Computed values

DFT (PBEsol) predicts that NiIrSr (Imma) has a lowest q = 0 optical phonon frequency ν<sub>opt</sub> (minus sign if imaginary) of 76.89 cm-1.

SevenNet-0+D3(BJ) (machine-learned potential) gives Sn<sub>3</sub>HfS<sub>3</sub>Se<sub>5</sub> (P3m1) (+1% uniaxial strain along [11-20]) a lowest q = 0 optical phonon frequency ν<sub>opt</sub> (minus sign if imaginary) of 12.43 cm-1.

MACE-MPA-0 (machine-learned potential) gives Ge<sub>11</sub>C (P3m1) a lowest q = 0 optical phonon frequency ν<sub>opt</sub> (minus sign if imaginary) of 39.28 cm-1.

DFT (PBEsol) predicts that MgB<sub>2</sub>C<sub>2</sub> (Pnnm) (at 15 GPa) has a lowest q = 0 optical phonon frequency ν<sub>opt</sub> (minus sign if imaginary) of 173.2 cm-1, a mean phonon thermal conductivity κ<sub>ph</sub> at a temperature of 300 K of 63.95 W/mK and an isotropic average of the lattice thermal conductivity tensor at room temperature in the absence of isotopic disorder of 72.41 W/mK.

rVV10 gives Mo<sub>3</sub>TiS<sub>6</sub>Te<sub>2</sub> (P3m1) (+1.5% biaxial strain in the (0001) plane) a lowest q = 0 optical phonon frequency ν<sub>opt</sub> (minus sign if imaginary) of 15.31 cm-1.

HSE06 hybrid DFT gives Zn<sub>6</sub>CuV (P4/mmm) a lowest q = 0 optical phonon frequency ν<sub>opt</sub> (minus sign if imaginary) of 93.62 cm-1.

DFT (PBEsol) predicts that TiCrRu5Ir (Amm2) (at 16 GPa) has a lowest q = 0 optical phonon frequency ν<sub>opt</sub> (minus sign if imaginary) of 117.6 cm-1.

MACE-MPA-0 (machine-learned potential) gives Al<sub>2</sub>TiSr<sub>3</sub>O<sub>9</sub> (P-3m1) (+0.5% biaxial strain in the (0001) plane) a lowest q = 0 optical phonon frequency ν<sub>opt</sub> (minus sign if imaginary) of 107.0 cm-1.

HSE06 hybrid DFT gives Ca3Cd2Cu2As4 (P-3m1) a lowest q = 0 optical phonon frequency ν<sub>opt</sub> (minus sign if imaginary) of 50.22 cm-1.

PET-OMat-S (machine-learned potential) predicts that VHfC (Pmn2<sub>1</sub>) has a lowest q = 0 optical phonon frequency ν<sub>opt</sub> (minus sign if imaginary) of 80.08 cm-1.

DFT-LDA gives CaGeCl<sub>4</sub> (C2/m) a lowest q = 0 optical phonon frequency ν<sub>opt</sub> (minus sign if imaginary) of 45.47 cm-1.

r2SCAN+D3(BJ) predicts that SO3 (P21/c) (+1.5% biaxial strain in the (001) plane) has a lowest q = 0 optical phonon frequency ν<sub>opt</sub> (minus sign if imaginary) of 45.70 cm-1.

r2SCAN meta-GGA predicts that In<sub>5</sub>N<sub>3</sub>Sb<sub>2</sub> (R-3m) (on the lattice of In5N3As2) has a lowest q = 0 optical phonon frequency ν<sub>opt</sub> (minus sign if imaginary) of 50.75 cm-1.

PET-MAD-S 1.6 (machine-learned potential) predicts that Hf2Ti3MoN6 (P-3m1) has a lowest q = 0 optical phonon frequency ν<sub>opt</sub> (minus sign if imaginary) of 31.43 cm-1.

MACE-MPA-0 (machine-learned potential) gives Au<sub>2</sub>Mn (I4/mmm) a lowest q = 0 optical phonon frequency ν<sub>opt</sub> (minus sign if imaginary) of 95.45 cm-1.

DFT (PBEsol) gives CuCaN (P4<sub>2</sub>/mmc) a lowest q = 0 optical phonon frequency ν<sub>opt</sub> (minus sign if imaginary) of 76.51 cm-1, a mean phonon thermal conductivity κ<sub>ph</sub> at a temperature of 300 K of 10.17 W/mK, an in-plane (⊥ c) lattice thermal conductivity at room temperature of 12.92 W/mK, a lattice thermal conductivity κ<sub>L</sub> along c at room temperature of 4.676 W/mK and an isotropic average of the lattice thermal conductivity tensor at room temperature in the absence of isotopic disorder of 10.39 W/mK.

DFT (PBEsol) predicts that CsClF<sub>6</sub> (R-3) has a lowest q = 0 optical phonon frequency ν<sub>opt</sub> (minus sign if imaginary) of 36.28 cm-1, a mean clamped-ion dielectric constant of 2.424, a directionally averaged long-wavelength refractive index of 1.557 and a birefringence Δn (n<sub>e</sub> − n<sub>o</sub>) of 0.021.

PET-OMAD-S (machine-learned potential) predicts that PbHfGe<sub>2</sub>O<sub>8</sub> (C2/m) has a lowest q = 0 optical phonon frequency ν<sub>opt</sub> (minus sign if imaginary) of 70.25 cm-1, a mean phonon thermal conductivity κ<sub>ph</sub> at a temperature of 300 K of 10.80 W/mK and an isotropic average of the lattice thermal conductivity tensor at room temperature in the absence of isotopic disorder of 10.87 W/mK.

DFT-LDA predicts that diniobium carbide (P-3m1) has a lowest q = 0 optical phonon frequency ν<sub>opt</sub> (minus sign if imaginary) of 154.2 cm-1.

HSE06 hybrid DFT gives Ga<sub>3</sub>InP<sub>2</sub>Sb<sub>2</sub> (P3m1) a lowest q = 0 optical phonon frequency ν<sub>opt</sub> (minus sign if imaginary) of 40.60 cm-1.

HSE06 hybrid DFT predicts that molybdenum phosphide (P-6m2) (+2% biaxial strain in the (11-20) plane, other dimensions held) has a lowest q = 0 optical phonon frequency ν<sub>opt</sub> (minus sign if imaginary) of 385.9 cm-1.

DFT (PBEsol) gives silver indium selenide (R-3m) (-1.5% biaxial strain in the (11-20) plane) a lowest q = 0 optical phonon frequency ν<sub>opt</sub> (minus sign if imaginary) of 55.10 cm-1.

HSE06+D3 predicts that Ga<sub>2</sub>Mg<sub>2</sub>S<sub>5</sub> (P-3m1) has a lowest q = 0 optical phonon frequency ν<sub>opt</sub> (minus sign if imaginary) of 40.97 cm-1.

DFT (PBEsol) predicts that Heusler GaMnCo<sub>2</sub> (Fm-3m) (-1% biaxial strain in the (111) plane) has a lowest q = 0 optical phonon frequency ν<sub>opt</sub> (minus sign if imaginary) of 233.2 cm-1.